First-principles data

Compound, Case, Functional, Remark, Reaction energy for separately adsorbed reactants and products [eV]
surface reaction HCl(a) → Cl(a) + H(a) over Si-terminated IrSi(011) (cell axes b < a < c) precovered by P at 10.2 per nm², lateral cell area: 1.57 nm², optB88-vdW//rev-vdW-DF2, "not checked against measurements; the surface itself rearranges; the layer rearranges into a higher form than its reference, and a lower one may exist; an adsorbed state may be short-lived", -0.26